formula  case  method  remark  result
otherwise H-terminated Si(110)  reaction SiH4(g) → SiH3* + H* (dissociative adsorption; SiH3 goes to the Ge atom and H to the Si atom) at two bonded surface atoms (bare Si and bare Ge), surface cell area 1.25 nm²  transition-state theory on HSE06-D3(BJ)//r2SCAN+rVV10 with a CCSD(T) cluster correction  r2SCAN+rVV10 missed its lab check on barriers  log10 of the rate constant of crossing the barrier in s⁻¹ (from the adsorbed state, 800 °C) 9.2
OH-terminated α-quartz SiO2(0001) (geminal silanols, 9.7 OH/nm²)  etch step (*O)Si(OH)3 + H2O(g) + H2O(g) → *OH + H2O(g) + Si(OH)4(g) (H2O breaking the last Si-O back bond, with a second H2O as the proton's relay; once the site has reacted with 1 H2O), 1.44 nm² supercell  transition-state theory on HSE06-D3(BJ)//r2SCAN+rVV10 with a ωB97M-V cluster correction  r2SCAN+rVV10 missed its lab check on barriers; a higher saddle may lie on the way; the products lie above the transition state  log10 of the rate constant of crossing the barrier in s⁻¹ (from the adsorbed state, 25 °C) -27.1; log10 of the rate constant of crossing the barrier in s⁻¹ (from the adsorbed state, 250 °C) -10.7; log10 of the rate constant of crossing the barrier in s⁻¹ (from the adsorbed state, 600 °C) -2.0
Si(111) whose top-layer Si atoms each carry one H  etch step (*Si)3SiH + HF(g) + HF(g) → (*Si)3SiF + HF(g) + H2(g) (HF replacing H, with a second HF as the proton's relay), surface unit cell of 1.15 nm²  transition-state theory on ωB97M-V//r2SCAN+rVV10 with a CCSD(T) cluster correction  r2SCAN+rVV10 missed its lab check on barriers  log10 of the rate constant of crossing the barrier in s⁻¹ (from the adsorbed state, 25 °C) -16.4; log10 of the rate constant of crossing the barrier in s⁻¹ (from the adsorbed state, 250 °C) -4.6; log10 of the rate constant of crossing the barrier in s⁻¹ (from the adsorbed state, 600 °C) 1.5